{"formula": "rutile VO2", "sg": "P42/mnm", "case": "at 5 GPa", "xc": "r²SCAN", "(V − V_0)/V_0 [%]": -1.817}
{"formula": "PbAl2TiO6", "sg": "I-42m, #121", "case": "at 5 GPa", "xc": "GGA-PBE", "(V − V_0)/V_0 [%]": -3.025}
{"formula": "CeIr5", "sg": "P6/mmm, #191", "case": "at 15 GPa", "xc": "r²SCAN", "(V − V_0)/V_0 [%]": -5.057}
{"formula": "KTaO2S", "sg": "P4/mmm", "case": "at 5 GPa", "xc": "GGA-PBE", "(V − V_0)/V_0 [%]": -3.414}
{"formula": "Mo3ReS8", "sg": "P-6m2", "case": "at 1.5 GPa", "xc": "r²SCAN+D3(BJ)", "(V − V_0)/V_0 [%]": -2.911}
{"formula": "Pb3Ge2Se5", "sg": "R-3m, #166", "case": "at 1.5 GPa", "xc": "GGA-PBEsol", "(V − V_0)/V_0 [%]": -2.442}
{"formula": "ordered In0.2Al0.8Sb", "sg": "R3m, #160", "case": "at 1 GPa", "xc": "r²SCAN", "(V − V_0)/V_0 [%]": -1.787}
{"formula": "WPb2", "sg": "P6222, #180", "case": "at 0.5 GPa", "xc": "GGA-PBE", "(V − V_0)/V_0 [%]": -0.552}
{"formula": "ScNbO4", "sg": "P-4m2, #115", "case": "at 9 GPa", "xc": "GGA-PBEsol", "(V − V_0)/V_0 [%]": -4.300}
{"formula": "WSSe", "sg": "P-6m2", "case": "at 1.5 GPa", "xc": "PBE+D3(BJ)", "(V − V_0)/V_0 [%]": -2.576}
{"formula": "Na4BaN2", "sg": "I41/amd", "case": "at 4 GPa", "xc": "GGA-PBE", "(V − V_0)/V_0 [%]": -9.716}
{"formula": "BaCrSb2", "sg": "I4/mmm, #139", "case": "at 3 GPa", "xc": "GGA-PBEsol", "(V − V_0)/V_0 [%]": -5.737}